formula, space group, system, theory, remark, result, experimental value
Cu₃Mn, "Pm3̄m, no. 221", -, SevenNet-l3i5 (machine-learned potential), not the ground state, energy of formation 0.10 eV per atom, -
ZnCd4Se5, I-4, -, PET-OMAD-S (machine-learned potential), without LO-TO splitting, top optical phonon 205 cm⁻¹, -
TiMn2Ga, P4/mmm, -, WC, -, energy of formation -0.29 eV per atom, -
F, "R3̄m, no. 166", 6 GPa, HSE06+D3, -, density 2.785 g/cm³, F2 (solid) at ambient pressure: density 1.9 g/cm³
CuC₂N₃, "Pnma, no. 62", (001) plane strained biaxially by -1%, r²SCAN, -, volume 13.4 Å³ per atom, -
Al₃B₃Sb₄As₂, "P3m1, no. 156", -, PET-OMAD-S (machine-learned potential), -, shear modulus (Hill average) 32.55 GPa; Young's modulus (Hill average) 84.90 GPa; elastic constant C11 112.2 GPa; elastic constant C12 45.29 GPa; elastic constant C13 43.70 GPa; elastic constant C33 169.5 GPa, -
CTe₂, "Pbcn, no. 60", -, evGW0@r2SCAN, -, theoretical smallest direct gap 2.056 eV, -
monoclinic CBr4, C2/c, -, DD-RSH-CAM, -, theoretical smallest direct gap 5.615 eV, -
CsCl-type InPd, -, "+3% (111) biaxial strain, out-of-plane dimension fixed", HSE, -, theoretical band gap 0.00 eV, "unstrained InPd (B2, Pm-3m): band gap 0 eV (a metal, no gap)"
Zr₃S₅Se, "P3m1, no. 156", -, DFT-LDA, doubtful: the gap is so narrow that the bands may be crossed or inverted, theoretical smallest direct gap 0.761 eV, -
AlWO₄, "Cmmm, no. 65", -0.75% [010] uniaxial strain, HSE, -, theoretical band gap 0.00 eV, -
Sc₂Si₄O₁₁, "P1̄, no. 2", -, rev-vdW-DF2, doubtful, hole mass (harmonic mean over directions) 5.932 m_e, -
Li₂SiTeO₆, "R3, no. 146", -, mBEEF, -, volume 9.8 Å³ per atom, -
Ti2AuAg, Pmm2, -, EAM (force field), without LO-TO splitting, top optical phonon 233 cm⁻¹, -
HgAsP, "P3m1, no. 156", -, PET-OMat-S (machine-learned potential), doubtful: it relaxed to a cell whose proportions differ from the given one's by over 8%, lowest optical phonon at the zone centre (negative if imaginary) 11.35 cm⁻¹, -
Pt₃CoY₂Si₄, "P4̄m2, no. 115", -, GGA-PBEsol, -, theoretical band gap 0.00 eV, -